formula, case, method, remark, "reaction energy to the adsorbed products, relative to the separated reactants [eV]"
amorphous Al2O3 with 7.2 OH per 100 Å² of surface, "reaction [C6H6N]* + MoOF4 → F* + [C6H6N]MoOF3 at a full inhibitor layer of aniline (bound by aniline + OH* → C6H6N* + H2O; 4.5 per nm²), less one molecule per cell,, 1.11 nm² supercell", HSE06-D3(BJ)//r2SCAN+rVV10, not checked against measurements; in the adsorbed product the ligand only bridges to the surface; its electronic state is in doubt; one patch of a glass that a learned potential made; the slab has a lower form, -0.25